Q: What does PBEsol ΔSCF on r²SCAN+rVV10 geometries give for a Cl atom (bonded to Hf of the surface; accepting 3 H bonds from O) of reacted HCl (split into Cl (on Hf) and H (on O)) on hydroxylated monoclinic HfO2(-111), with 2.3 terminal OH, 2.3 bridging OH and 2.3 H2O per nm² (coverage 0.76 per nm²) (remark: its lab check passed, but had no case like this; other products may be lower)?
A: The Cl 2p3/2 binding energy (referenced to the vacuum level of the adsorbate-free surface, calibrated to one measured line) is 203.43 eV.

Task: estimate the RPBE ΔSCF on r²SCAN+rVV10 geometries result for a Cl atom (bonded to Ta of the surface; one of 2 alike) of reacted SOCl2 (split into OS (on Ta) and 2 × Cl (on Ta)) on bare, distorted (100) surface of cubic TaN (coverage 0.65 × 10¹⁴ cm⁻²) (remark: its lab check passed, but had no case like this; the thin slab distorts; the surface is metastable, as it has a lower form; the slab is probably too thin, so it may be 0.4 eV off; other products may be lower).
Answer: Cl 2p3/2 binding energy (referenced to the Fermi level, calibrated to one measured line) 198.33 eV

Task: estimate the PBEsol ΔSCF on r²SCAN+rVV10 geometries result for a Cl atom (bonded to Si, and to Ti of the surface; Cl-Si 2.35 Å, Cl-surface Ti 2.52 Å; one of 2 alike) of intact adsorbed SiMeCl3 on TiN(100) (clean surface) (coverage 0.86 × 10¹⁴ cm⁻²) (remark: its lab check passed, but had no case like this; at best metastable, as a reacted form is lower).
Answer: Cl 2p3/2 binding energy (referenced to the Fermi level, calibrated to one measured line) 199.46 eV